DFT results

Within r²SCAN, La4Pd12In (#229) is found to have a N_5d(EF) of La in states/(eV·La atom) of 0.23, a N_4f(EF) of La in states/(eV·La atom) of 0.050, a N_4d(EF) of Pd in states/(eV·Pd atom) of 0.13, a N_5s(EF) of In in states/(eV·In atom) of 0.037 and a N_5p(EF) of In in states/(eV·In atom) of 1.20.